Relaxed structures from a DFT study of a free-standing (101) film of 8 cation layers cut from polar orthorhombic (Pca21) Hf0.5Zr0.5O2; polar axis c, Hf and Zr in alternate planes, with 2 H2O taken up on each face per 37 Å² cell

They can include metastable forms, forms that only their symmetry keeps from distorting, and reference structures, such as a clean host or a free molecule. Many lattices were held, and may come from another functional. Learned potentials proposed many of the starting structures, and made any amorphous part.

A film (8 H, 8 Hf, 36 O and 8 Zr atoms), relaxed in r2SCAN+rVV10:
60
Lattice="5.0387 0 0 0 7.3042 0 0 0 32" pbc="T T F"
H 1.154 0.581 7.009
H 1.965 4.554 7.155
O 1.08 4.649 7.526
H 0.945 5.653 7.508
O 0.905 7.295 7.72
H 4.004 2.834 8.529
O 4.586 2.936 9.282
O 2.211 2.088 9.577
O 2.53 5.705 9.593
Hf 1.4 0.149 9.702
Zr 1.182 4.12 9.831
O 0.083 5.886 10.034
O 0.27 1.011 11.188
Zr 3.633 2.133 11.166
O 2.685 0.183 11.389
O 2.472 3.932 11.397
Hf 3.674 5.624 11.443
O 4.995 3.863 11.691
O 4.74 6.421 13.012
Zr 1.312 0.325 13.117
O 2.717 2.088 13.063
O 2.353 5.608 13.217
Hf 1.378 3.716 13.327
O 0.265 2.013 13.802
O 0.287 4.546 14.841
O 2.354 0.247 14.889
Zr 3.704 5.744 14.914
O 2.667 3.693 15.033
Hf 3.701 1.851 15.134
O 4.788 0.097 15.621
O 4.739 2.666 16.696
O 2.668 5.657 16.684
Zr 1.339 3.848 16.765
O 2.371 1.809 16.865
Hf 1.34 7.276 16.973
O 0.262 5.512 17.486
O 2.395 3.771 18.508
O 0.313 0.781 18.554
Zr 3.697 1.97 18.589
O 2.686 7.209 18.666
Hf 3.709 5.37 18.801
O 4.779 3.61 19.359
O 2.62 1.819 20.329
Zr 1.372 0.036 20.401
O 4.675 6.227 20.406
O 2.299 5.369 20.483
Hf 1.306 3.509 20.778
O 0.278 1.699 21.279
O 2.873 3.467 22.141
Zr 3.693 5.413 22.201
O 2.395 7.291 22.221
O 0.346 4.416 22.27
Hf 3.659 1.582 22.393
H 0.621 7.104 23.245
O 4.694 7.103 23.166
H 1.991 4.751 24.214
O 3.742 2.292 24.288
O 2.946 4.88 24.332
H 3.274 3.937 24.442
H 4.081 1.734 24.991

A film (8 H, 8 Hf, 36 O and 8 Zr atoms), relaxed in r2SCAN+rVV10:
60
Lattice="5.0387 0 0 0 7.3042 0 0 0 31.9" pbc="T T F"
H 1.376 0.557 6.989
H 0.218 4.4 7.185
O 1.072 4.657 7.548
H 1.106 5.668 7.475
O 1.024 7.289 7.672
H 3.861 2.816 8.613
O 4.604 2.921 9.216
O 2.238 2.088 9.553
O 2.536 5.687 9.569
Hf 1.423 0.142 9.676
Zr 1.189 4.113 9.797
O 0.094 5.899 10.019
Zr 3.656 2.13 11.149
O 0.298 1.024 11.163
O 2.705 0.178 11.356
O 2.484 3.923 11.372
Hf 3.683 5.616 11.419
O 5.007 3.864 11.663
O 2.733 2.081 13.039
O 4.747 6.424 12.987
Zr 1.324 0.321 13.088
O 2.362 5.605 13.19
Hf 1.391 3.711 13.3
O 0.277 2.01 13.775
O 0.297 4.545 14.812
O 2.362 0.243 14.864
Zr 3.714 5.742 14.888
O 2.677 3.689 15.006
Hf 3.712 1.847 15.107
O 4.797 0.094 15.597
O 4.749 2.663 16.668
Zr 1.347 3.847 16.741
O 2.679 5.654 16.66
O 2.383 1.805 16.839
Hf 1.351 7.273 16.946
O 0.272 5.51 17.462
O 0.326 0.78 18.526
O 2.403 3.767 18.485
Zr 3.709 1.965 18.56
O 2.693 7.206 18.645
Hf 3.722 5.369 18.783
O 4.789 3.604 19.321
O 2.644 1.824 20.316
Zr 1.38 0.029 20.377
O 4.678 6.238 20.386
O 2.308 5.353 20.465
Hf 1.319 3.495 20.736
O 0.279 1.68 21.24
O 2.812 3.462 22.203
O 0.297 4.376 22.168
Zr 3.683 5.396 22.191
O 2.398 7.3 22.202
Hf 3.667 1.593 22.363
H 0.628 7.092 23.196
O 4.697 7.095 23.169
O 3.84 2.273 24.276
H 3.591 3.855 24.448
O 3.437 4.858 24.383
H 4.314 1.732 24.911
H 4.123 5.297 24.897

A film (8 H, 8 Hf, 36 O and 8 Zr atoms), relaxed in r2SCAN+rVV10:
60
Lattice="5.0387 0 0 0 7.3042 0 0 0 32" pbc="T T F"
H 1.278 3.818 7.002
H 0.851 6.324 7.627
O 1.338 4.295 7.83
O 0.64 7.206 7.969
H 4.435 2.036 8.628
H 3.67 6.584 8.66
O 5.003 2.125 9.401
O 3.142 6.636 9.47
Hf 1.28 0.318 9.803
O 2.428 2.016 9.785
Zr 1.353 3.851 9.776
O 0.597 5.669 10.334
O 3.136 4.194 10.751
Zr 3.757 2.158 11.333
Hf 3.849 5.957 11.428
O 0.023 0.515 11.538
O 2.546 0.263 11.691
O 0.519 3.277 11.662
O 3.007 2.708 13.133
O 0.016 5.636 13.094
O 2.535 5.456 13.235
Zr 1.269 0.049 13.345
Hf 1.238 3.814 13.488
O 0.514 1.847 13.979
O 3.083 0.346 14.448
Zr 3.76 5.685 14.96
Hf 3.761 2.151 15.072
O 5.01 3.985 15.184
O 2.492 3.837 15.327
O 0.567 6.745 15.301
O 5.019 1.818 16.73
O 3.048 6.227 16.787
O 2.496 1.673 16.866
Zr 1.232 3.543 16.996
Hf 1.237 7.302 17.122
O 0.524 5.344 17.625
O 3.058 3.844 18.082
Zr 3.741 1.87 18.585
Hf 3.773 5.642 18.727
O 5.025 0.199 18.822
O 2.507 0.023 18.962
O 0.504 2.956 18.956
O 2.976 2.404 20.413
O 0.008 5.387 20.373
O 2.521 5.143 20.508
Zr 1.294 7.035 20.638
Hf 1.206 3.536 20.752
O 0.567 1.496 21.329
O 3.112 0.022 21.732
Hf 3.826 1.854 22.263
O 4.895 3.651 22.285
Zr 3.759 5.366 22.297
O 0.652 6.292 22.602
O 2.418 3.515 22.668
H 1.826 3.579 23.426
H 1.069 6.508 23.445
O 3.221 5.807 24.15
O 3.839 1.353 24.195
H 3.402 6.711 24.461
H 3.881 1.874 24.998
